Simulation summary

We ran r²SCAN+rVV10 on LiMg2InTe4 in No. 121 and found that its shear modulus is 12 GPa and its Young's modulus is 33 GPa.

When Pd16Se7 in I-43m is calculated with PBEsol, the density is 9.84 g/cm³, the energy above competing phases is 113 meV/atom and the states at Fermi level is 0.45 per eV per atom.

When the (001) surface of LaNbO3 in Pnma is calculated with r²SCAN, the surface energy is 0.94 J/m2.

We ran r²SCAN on Ca2LaGeS4Cl3 in Cmc21 and found that its energy of formation is -2.06 eV/atom.

We ran HSE06 on Pb3ZrO8 in No. 13 and found that its volume is 13.2 Å³/atom.

When La3NiAlO7 in No. 173 is calculated with r²SCAN (remark: the magnetic order is undecided), the largest atomic moment is 1.57 μB, the magnetisation is 0.14 T and the lead of parallel spins over the best other order is 0.0 meV per magnetic atom.

We ran PBEsol on fcc iridium in No. 225 and found that its mean surface energy of the equilibrium shape is 2.83 J/m², its flatness of the equilibrium shape is 1, its elongation of the equilibrium shape is 1, its sphericity of the equilibrium shape is 0.91 and its formation energy of a 5 nm particle is 0.326 eV per atom.

We ran r²SCAN on NaNb8C6As4 in No. 10 and found that its energy of formation is -0.57 eV/atom.

When L21 Au2HfIn is calculated with r²SCAN, the density is 14.93 g/cm³, the energy above competing phases is 66 meV/atom, the cohesive energy is 4.34 eV/atom and the states at Fermi level is 0.27 per eV per atom.

When ScHf2Ge4VSe12 in No. 143 is calculated with r²SCAN+rVV10 (remark: the magnetic order is undecided), the net moment is 0.11 μB/atom.

When the (011) surface of MnP-type PdSn is calculated with r²SCAN, the surface energy is 0.98 J/m2.

We ran r²SCAN on HfTaBi in No. 129 and found that its bulk modulus is 44 GPa.

We ran r²SCAN on SnHPO3 in Cc and found that its net moment is 0.00 μB/atom.

When HgSc2Hf2N3 in P63/mmc is calculated with LDA, the shear modulus is 113 GPa and the Young's modulus is 285 GPa.

When Zn2PI in Pna21 is calculated with r²SCAN+rVV10, the bulk modulus is 45 GPa.

When NaTa12Nb4W5Se2 in No. 123 is calculated with r²SCAN, the mean surface energy of the equilibrium shape is 0.78 J/m², the share of the equilibrium shape on its main form of face is 77 %, the flatness of the equilibrium shape is 6.51, the elongation of the equilibrium shape is 1, the sphericity of the equilibrium shape is 0.54 and the formation energy of a 5 nm particle is -0.020 eV per atom.

When the (001) surface of Sr3Pt2Cu in No. 62 is calculated with r²SCAN, the surface energy is 0.68 J/m2.

When Ti2In2N in No. 164 is calculated with r²SCAN, the calculated band gap is 0.00 eV.

When the (01-15) surface of LiNbO3-type ZnTiO3 in R3c is calculated with r²SCAN, the surface energy is 1.22 J/m2.

When a substitutional Si impurity at the vanadium site (Si_V) in AcVO4 in No. 64 is calculated with r²SCAN, against HSE06's band edges, the defect's acceptor level, above the valence-band top is 1.84 eV and the defect's deepest level, from the nearer band edge is 1.84 eV.

We ran r²SCAN on the (101) surface of L10 PdZn and found that its surface energy is 1.34 J/m2.

We ran RPBE on the (10-11) surface of PdSnTe in No. 146 (slab: large) and found that its adsorption energy of C by RPBE is 4.03 eV, its adsorption energy of CH3 by RPBE is 0.58 eV and its adsorption energy of C less that of CH3 by RPBE is 3.45 eV.

We ran r²SCAN on the (010) surface of RbBa2Sr2Ca2H5S4 in No. 68 and found that its surface energy is 0.35 J/m2.

We ran r²SCAN on PtBe in P213 and found that its energy of formation is -0.65 eV/atom.

We ran PBEsol on Nb5O4 in I4/m and found that its density is 8.47 g/cm³, its energy above competing phases is 335 meV/atom and its states at Fermi level is 0.45 per eV per atom.

When the (101) surface of Fe3CrN4 in P-4m2 is calculated with r²SCAN, the surface energy is 1.62 J/m2.

We ran r²SCAN on PtZr8As4Te8 in No. 166 and found that its energy of formation is -1.10 eV/atom.

When Cs8MnSn8I7O48 in P312 is calculated with r²SCANh, the calculated band gap is 1.59 eV.

We ran r²SCAN on Co6Zn2CN in P4/mmm and found that its energy of formation is 0.03 eV/atom.

When pyrochlore Er2Pd2O7 is calculated with r²SCAN, the volume is 11.6 Å³/atom.

When Nd4Sm2O9 in No. 12 is calculated with r²SCAN, the energy of formation is -3.65 eV/atom.

When NaSr2Ni4Al2Si2 in No. 123 is calculated with r²SCAN, the energy of formation is -0.51 eV/atom.